[r²SCAN] Sr3PtAl2InPb2 (space group Amm2): volume = 26.9 Å³/atom
[r²SCAN] AgAuIn4 (space group Amm2): volume = 23.1 Å³/atom
[r²SCAN] Zr2PdNi3Al2 (space group P3m1): volume = 15.1 Å³/atom
[r2SCAN+rVV10] KZnSbBr2Cl4 (space group C2): volume = 29.6 Å³/atom